DFT results

Within HSE12s, the (10-10) surface of PdNi5 (P-62m) (11.3 Å film) (remark: doubtful: it includes the strain energy of another functional's geometry) is found to have a surface formation energy of 1.05 J/m2.